{"compound": "amorphous InGaZnO4 generated with a cooling rate of 270 K/ps", "system": "nearest metal to an H on metal at an O vacancy holding one H (charge -1; with two electrons trapped on metals)", "method": "r2SCAN ΔSCF", "remark": "not checked against measurements; a learned potential made the glass; without the cell's charged background, about 0.2 eV higher per unit of positive charge; most sites may ionize in a larger cell; some sites aren't minima in HSE06; some sites include a lasting rearrangement of the glass; most sites are probably less stable than at charge +1", "Ga 2p core-level shift (CLS) averaged over 13 Ga sites and referenced to the mean Ga binding energy in the defect-free film [eV]": -0.14, "ΔEB(Ga 2p) relative to the Ga average in the defect-free film (minimum of 13 Ga sites) [eV]": -0.75, "Ga 2p core-level binding energy shift relative to the Ga average in the defect-free film (maximum over 13 sites where the atom is Ga) [eV]": 0.11, "relative Ga 2p binding energy (Ga mean in the defect-free film set to zero), mean across the 9 sites with 3 O + 1 H coordination [eV]": -0.18, "relative Ga 2p binding energy (Ga mean in the defect-free film set to zero), mean across the 3 sites with 4 O + 1 H coordination [eV]": -0.05}
{"compound": "the gas-phase reaction AsH2(tBu) + HF → AsH(tBu)F + H2", "method": "transition-state theory on ωB97M-V//PBE0-D3(BJ)", "remark": "not checked against measurements; the barrier from the reactants' complex may be much higher", "log10 of the pseudo-first-order rate constant in s⁻¹ at 100 Pa of co-reactant and 200 °C": -18.9, "log10 of the pseudo-first-order rate constant in s⁻¹ at 100 Pa of co-reactant and 300 °C": -15.1, "log10 of the pseudo-first-order rate constant in s⁻¹ at 100 Pa of co-reactant and 400 °C": -12.4}
{"compound": "titanium disilicide", "space_group": "Fddd", "system": "N in an interstitial position, lattice parameters ordered a < b < c", "method": "LAK + defect scattering theory", "remark": "not checked against measurements", "direction-averaged residual resistivity per atomic percent in the dilute limit [μΩ cm per at.%]": 13.3}
{"compound": "amorphous InGaZnO_x (In/Ga/Zn molar ratio 10/1/1)", "system": "quenched structure 2, no defects", "method": "r2SCAN ΔSCF", "remark": "such values missed their lab check; a learned potential made the glass", "offset of the average oxygen 1s minus indium 3d binding-energy difference from the crystalline In2O3 value [eV]": -0.14, "shift in mean XPS binding energy difference (O 1s − Ga 2p), referenced to crystalline β-phase Ga2O3 [eV]": -0.54, "offset of the average oxygen 1s minus zinc 2p binding-energy difference from the crystalline ZnO value [eV]": -0.63}
{"compound": "alpha-quartz silicon dioxide", "space_group": "P3221", "system": "Au in an interstitial position, charge 0, spin 1/2, about C1 symmetry, nucleus: O with 2 Si at 1.61 to 1.71 Å, 2.51 Å from the atom with the most spin", "method": "HSE06", "remark": "this charge is never the stable one", "atomic p spin population ρp (PAW sphere) [electrons]": 0.117}
{"compound": "wurtzite zinc(II) oxide", "space_group": "P63mc", "system": "Cu dopant on a Zn site, charge +1, spin 1, about C1 symmetry, nucleus: O with 1 Cu at 1.91 Å and 3 Zn at 1.99 to 2.02 Å, 1.91 Å from the atom with the most spin", "method": "HSE06", "smallest-magnitude principal value of the ¹⁷O hyperfine tensor [MHz]": 3.69, "intermediate-magnitude principal value of the ¹⁷O hyperfine tensor [MHz]": -6.98, "¹⁷O HFC principal value Aii (greatest in magnitude) [MHz]": -16.9, "core correction A1c to the ¹⁷O Fermi-contact hyperfine coupling [MHz]": 8.93}
{"compound": "SiH2CH3(a) → CH3(a) + SiH2(a) at the Si-terminated Mo5Si3(110) surface", "method": "optB88-vdW//rev-vdW-DF2", "remark": "not checked against measurements", "reaction energy for separately adsorbed reactants and products [eV]": 0.50}
{"compound": "amorphous InGaO_x (In/Ga = 1/1)", "system": "O atom (bonded to 1 In and 2 Ga; 2.96 Å from the defect) at interstitial H (charge -1; as H on metal; nearest metals Ga at 1.7 Å, In at 2.0 Å, Ga at 2.7 Å, In at 3.3 Å and In at 3.3 Å)", "method": "HSE06 on r2SCAN geometries", "remark": "such values missed their lab check; a learned potential made the glass; usually not the lowest form at this charge", "NQCC C_Q for ¹⁷O [MHz]": 5.49}
{"compound": "O adsorbed on clean Cu(111), coverage 9.1 nm⁻²", "system": "0.66 nm² slab cell", "method": "rev-vdW-DF2//r2SCAN+rVV10", "remark": "a rebuilt layer, which a real surface needn't reach; r2SCAN+rVV10 missed its lab check on level shifts", "work function Φ [eV]": 4.99, "work function change relative to the unmodified surface [eV]": -0.07}
{"compound": "ZB gallium(III) arsenide", "system": "C dopant on a Ga site, q = -1, defect density 1×10²⁰ cm⁻³, without phonon-carrier scattering", "method": "PBEsol (partly with r2SCAN force constants) + T-matrix and Boltzmann transport", "remark": "the same calculation in r2SCAN missed its lab check on dopants that give free carriers; from a small supercell, whose images affect the defect strongly; the force constants are rough", "avg. phonon-defect scattering rate (ΔM only, f = 0.5 THz) [ns⁻¹]": 0.0090, "avg. phonon-defect scattering rate (ΔM only, f = 1 THz) [ns⁻¹]": 0.16, "avg. phonon-defect scattering rate (ΔM only, f = 1.5 THz) [ns⁻¹]": 1.2, "avg. phonon-defect scattering rate (ΔM only, f = 2 THz) [ns⁻¹]": 6.3, "avg. phonon-defect scattering rate (ΔM only, f = 3 THz) [ns⁻¹]": 37, "avg. phonon-defect scattering rate (ΔM only, f = 4 THz) [ns⁻¹]": 8.1}
{"compound": "CsCl-type TiRe", "system": "at the r2SCAN equilibrium geometry", "method": "HSE06 + Boltzmann transport with a constant mean free path", "remark": "the same calculation in r2SCAN missed its lab check", "ordinary Hall coefficient R0 in the weak-field limit at 295 K (negative for electron-like carriers) [×10⁻¹⁰ m³/C]": 1.76}
{"compound": "aqueous cleavage of the Si-F bond of Si(SiH3)3-F (a cluster model of silicon after a halogen's etch) by water (helped by F⁻)", "system": "3 extra explicit H2O, [etchant] = 1 M, associative pathway", "method": "r2SCAN-D4/SMD//B3LYP-D4", "remark": "this method missed its lab check", "free energy of activation ΔG_act (25 °C, max. rise from reactants or any prior minimum, even off-path) [kJ mol⁻¹]": 50.8, "log10(k_Eyring/s⁻¹) per bond at 25 °C with 1 mol/L etchant": 3.9}
{"compound": "O-site N dopant in amorphous InGaZnO (In/Ga/Zn = 2/2/1)", "system": "avg. over sites", "method": "HSE06 (relaxed in HSE06)", "remark": "a learned potential made the glass; not checked against measurements, and a related check on crystals missed; the RPA puts such levels lower in energy", "transition level (+/-) below Ec [eV]": 0.88}
{"compound": "ZrO2 with the monoclinic P21/c structure, Mg acceptors on 9.38% of the cation sublattice, O-site vacancies (4.69%) providing charge compensation", "system": "unstressed, disorder represented by a single Zr29Mg3O61 quasirandom cell", "method": "r2SCAN", "remark": "not checked against measurements", "smallest of the three pseudocubic lattice parameters [Å]": 5.162, "median of the three pseudocubic lattice parameters [Å]": 5.188, "largest pseudocubic lattice parameter [Å]": 5.316}
{"compound": "HfZrO4", "space_group": "Pc", "system": "interstitial H next to interstitial O, polar orthorhombic phase, Hf and Zr in alternate (001) planes, charge 0, spin 1/2, about C1 symmetry, nucleus: Hf with 7 O at 2.02 to 2.25 Å, 2.08 Å from the atom with the most spin", "method": "DD-PBE0 on HSE06 geometries", "remark": "this charge is never the stable one; the isotropic part lacks core polarization", "isotropic hyperfine coupling constant of ¹⁷⁷Hf [MHz]": -22.0, "¹⁷⁷Hf anisotropic hyperfine parameter b (A∥ = a + 2b) [MHz]": -0.54}
{"compound": "an isolated pair of neutral Os atoms", "system": "lowest electronic state found, relative to the separate atoms", "method": "scalar-relativistic PBE0", "remark": "not checked against measurements", "pair potential V(r) at r = 1 Å [eV]": 290.8}
{"compound": "amorphous MoO3 with an OH density of 4.1 nm⁻², as a model of native Mo oxide", "system": "HfCl4 adsorbed on a full inhibitor layer of acetic acid (bound by AcOH + OH* → C2H3O2* + H2O; 4.1 per nm²), less one molecule per cell,, in-plane cell area 1.46 nm²", "method": "r2SCAN+rVV10", "remark": "not checked against measurements; a better pose may have been missed; a structure isn't fully relaxed; one patch of a glass that a learned potential made; the reference layer relaxed to a lower form", "energy of molecular adsorption, with negative values meaning bound [eV]": -1.09}
{"compound": "2H-molybdenum diselenide", "system": "Zr dopant on a Mo site", "method": "r2SCAN+rVV10 with HSE06 band edges", "remark": "a lower state may be missing", "maximum stable charge state, q_max [e]": 0.00}
{"compound": "rock salt GaN with compensating vacancies on 2.08% of the cation sites and compensating vacancies on 2.08% of the N sites", "system": "fully relaxed Ga47N47 supercell", "method": "r2SCAN+rVV10", "cell length a [Å]": 4.218}
{"compound": "HF2⁻ attack with Si–N bond breaking at the Si(NH2)2-NH site of a Si(NH2)2NH(SiH2NH) ring cluster representing silicon nitride in aqueous medium", "system": "with 3 extra explicit water molecules and 1 M etchant, via an associative route other than the lowest route identified", "method": "PBE0-D3(BJ)/SMD//B3LYP-D4", "remark": "this method missed its lab check; ωB97M-V's Si-N barriers are far below those from measured etch rates", "ΔG‡(25 °C, largest rise from reactants or any earlier minimum) [kJ mol⁻¹]": 41.4}
{"compound": "dissociation of adsorbed SiH3CH2CHCH2 into adsorbed SiH2CH2CHCH2 and an adsorbed H atom on Si-terminated MnP-type RhSi(011) (axes b < a < c)", "method": "optB88-vdW//rev-vdW-DF2", "remark": "the same calculation in rev-vdW-DF2 missed its lab check; it probably has a faster way to split; the saddle is mainly another motion than the bond's breaking", "reaction barrier measured from the adsorbed reactant [eV]": 0.22, "transition-state energy relative to the gas-phase reactant [eV]": -0.89}
{"compound": "the aqueous cleavage of the Si-Si bond of SiH2(SiH3)-SiH3 (a cluster model of silicon) by NH2O⁻", "system": "3 further explicit waters, etchant at 1 mol/L, associative path", "method": "B3LYP-D4/C-PCM", "remark": "this method missed its lab check", "Gibbs energy change at 25 °C on going from the structure at the foot of the ωB97M-V barrier to the one at its top [kJ mol⁻¹]": 76.1}
{"compound": "gas-phase dissociative electron attachment e⁻ + GeH3(NHMe) → GeH3 + NHMe⁻", "method": "r2SCAN-D4//ωB97X-D3(BJ)", "remark": "not checked against measurements", "thermodynamic threshold energy at 0 K [eV]": 2.73}
{"compound": "amorphous GaZnO_x (Ga/Zn = 1/2)", "system": "Zn atom (bonded to 4 O; 3.67 Å from the defect) at an O vacancy holding one H (charge -1; as H on metal; the missing O was bonded to 4 Zn; nearest metals Zn at 1.6 Å, Zn at 1.8 Å, Zn at 1.9 Å, Zn at 2.1 Å and Zn at 2.9 Å)", "method": "HSE06 on r2SCAN geometries", "remark": "such values missed their lab check; a learned potential made the glass; it may ionize in a larger cell; metals trap two of the electrons, and in HSE06 such forms are almost never as stable as charge +1", "nuclear quadrupole coupling constant C_Q of ⁶⁷Zn [MHz]": 14.7}
{"compound": "one N atom filling a single Rh vacancy 2.3 Å beneath the Al/Rh-terminated (110) facet of RhAl", "system": "relaxed N position: off-site", "method": "r2SCAN+rVV10 on rescaled rev-vdW-DF2 geometries", "remark": "the same calculation in rev-vdW-DF2 missed its lab check on pure metals; metastable, as the impurity lies lower away from the site", "energy change on replacing one rhodium atom with nitrogen drawn from gaseous NH3 less 3/2 H2, the removed atom going to solid rhodium [eV]": 3.95, "segregation energy relative to the equivalent site 4.3 Å below the surface (negative if this site is favored) [eV]": -0.48}
{"compound": "surface Sc vacancy on L1_2-Al3Sc(211) with Al/Sc termination", "system": "unreconstructed surface, lowest-energy termination", "method": "RPBE", "remark": "not checked against measurements", "effective formation energy (stoichiometric bulk reference, 300 °C) [eV]": 0.55}
{"compound": "gas-phase dissociative electron attachment e⁻ + Mg(NMe2)(OH) → Mg(OH)⁻ + NMe2", "method": "CCSD(T)//ωB97X-D3(BJ)", "remark": "not checked against measurements", "thermodynamic threshold energy at 0 K [eV]": 1.78}
{"compound": "gas-phase reaction TeMe(SH) → TeMe + SH", "method": "a collision-limit estimate on CCSD(T)//PBE0-D3(BJ)", "remark": "not checked against measurements; spin-orbit coupling is treated only roughly", "log10 k∞ (s⁻¹), upper bound, 200 °C": -7.0, "log10 k∞ (s⁻¹), upper bound, 300 °C": -2.8, "log10 k∞ (s⁻¹), upper bound, 400 °C": 0.0}
{"compound": "Ca/Si co-substituted wurtzite Al0.75Sc0.25N with cation-site fractions of 4.17% Ca and 4.17% Si", "system": "unstressed, disorder represented by a single Al32Sc12Si2Ca2N48 quasirandom cell", "method": "HSE06", "remark": "the same calculation in r2SCAN+rVV10 missed its lab check", "ion-clamped dielectric constant perpendicular to c": 4.64, "ion-clamped dielectric constant parallel to c": 4.83}
{"compound": "F2 on clean β-Ga2O3(010)", "system": "coverage 0.73 per nm², reacted: split into 2 × F (on Ga), 1 F-F bond opened", "method": "r2SCAN+rVV10", "remark": "the program warned about an electronic state; the gap nearly closes, so it's sensitive to the cell and method; the surface is metastable, as it has a lower form", "dispersion component of the adsorption energy from the nonlocal correlation functional [eV]": -0.11}
{"compound": "[In(H2O)6]^3+ + CO3^2- = [In(HCO3)(OH)(H2O)4]^+ + H2O (aqueous)", "system": "ligand, in any protonation state: carbonate", "method": "ωB97M-V/SMD//B3LYP-D4 with no outer waters", "remark": "this method missed its lab check; the method's mean absolute error on like measurements is 8.1 log units", "lg K for complex formation at 25 °C": 27.3, "standard free energy of reaction (ΔG°_r, 25 °C) [kJ mol⁻¹]": -155.9}
{"compound": "Mg-doped wurtzite Al0.75Sc0.25N with 6.25% cation substitution and compensating N vacancies on 2.08% of N sites", "system": "zero stress, single Al33Sc12Mg3N47 SQS, homogeneous polarization switching via the nonpolar h-BN-like phase", "method": "LDA", "half of the polarisation reversal 2P_s along the c-axis [μC/cm²]": 106.7}